DFT results

With rev-vdW-DF2, we obtain for the band of the Si-O stretch of OH bonded to Si (mixed with the bend of OH bonded to Si; motion of the slab's own bonds; 10 modes per cell) at the reacting site before the step O-H* + HfCp2Cl2 → O-Hf(C5H5)2Cl* + HCl on OH-terminated α-cristobalite SiO2(101) with 4.9 single Si-OH groups per nm² (1.6 nm² surface cell) a mean length of the bonds involved in the stretch of 1.645 angstrom.

With PBEsol, we obtain for the band of the Al-N stretch of NH2 bonded to Al and Hf (one mode per cell) at the reacting site after the step N-H* + Hf(NMe2)4 → N-Hf(NMe2)3* + HNMe2 on (NH2 + H)/AlN(10-10) at full coverage (one NH2 atop each surface Al, one H atop each surface N) (0.9 nm² surface cell) (remark: the product may have lower forms) a mean length of the bonds involved in the stretch of 1.882 angstrom.

With r²SCAN+rVV10, we obtain for the band of the antisymmetric Si-N stretch of NH2 bonded to two Si (mixed with the bend of NH bonded to two Si; 2 modes per cell) at the reacting site after the step N-MoF5* + NH3 → N-MoF4(NH2)* + HF (earlier: MoF6 binds at N-H and loses F as HF; one surface proton had also moved) on β-Si3N4(0001) with surface densities of 6.0 nm⁻² for NH2 and 6.0 nm⁻² for NH (1.5 nm² surface cell) (remark: the product may have lower forms) a mean length of the bonds involved in the stretch of 1.830 angstrom and a Cartesian harmonic force constant k coupling the two atoms along their bond of 9.6 eV/Å².

With PBEsol, we obtain for the band of the symmetric Ge-H stretch of GeH2 bonded to two Ge (one mode per cell) at the reacting site after the step Ge2H6(g) → Ge2H5* + H* (at the two atoms of one dimer (bare Si and bare Ge)) on (001) face of silicon (2×1 structure, rest of the surface covered with H) (2.4 nm² surface cell) (remark: the product may have lower forms) a mean length of the bonds involved in the stretch of 1.540 angstrom.

With rev-vdW-DF2, we obtain for the band of the C-H stretch of CH3 bonded to N (the higher in wavenumber of 2 such; 2 modes per cell) at the reacting site before the step NMe2* + H* → HNMe2 (earlier: HNMe2 dissociates at a bond to H) on clean Rh(111) (1.0 nm² surface cell) a mean length of the bonds involved in the stretch of 1.107 angstrom.

With r²SCAN+rVV10, we obtain for the band of the C-H stretch of CH bonded to two C, Ir and Pt (mixed with the symmetric C-H stretch of CH3 bonded to Pt; one mode per cell) at the reacting site after the step Pt(MeCp)Me3 → C9H15Pt* + H* (Pt(MeCp)Me3 dissociates at a C-H bond of the ring's methyl) on (2×2)-O/Ir(111), 0.25 ML in fcc hollow sites (1.0 nm² surface cell) (remark: the product may have lower forms) a mean length of the bonds involved in the stretch of 1.098 angstrom, a Cartesian harmonic force constant k coupling the two atoms along their bond of 28.6 eV/Å² and a contrib. of named motion to band of 67 %.

With rev-vdW-DF2, we obtain for the band of the O-H stretch of weakly hydrogen-bonded OH bonded to Ga and In (one mode per cell) at the reacting site after the step O-SiH2(NEt2)* + H2O → O-SiH2(OH)* + HNEt2 (earlier: SiH2(NEt2)2 binds at O-H and loses NEt2 as HNEt2) on amorphous InGaZnO4 with 6.9 OH per nm² (1.2 nm² cell) (remark: one small patch, and a learned potential made the glass; the product may have lower forms) a mean length of the bonds involved in the stretch of 0.979 angstrom.

Calculations on the band of the Hf-O stretch of O bonded to Hf and Mo (mixed with the skeletal bend at Mo bonded to five O; the lower in wavenumber of 2 such; 3 modes per cell) at the reacting site after the step O-MoO2Cl* + H2O → O-MoO2(OH)* + HCl (earlier: MoO2Cl2 binds at O-H and loses Cl as HCl) on OH-covered monoclinic HfO2(-111) (2.3 terminal OH nm⁻², 2.3 bridging OH nm⁻²) (1.3 nm² surface cell) with rev-vdW-DF2 (remark: the product may have lower forms) yield a mean length of the bonds involved in the stretch of 2.232 angstrom.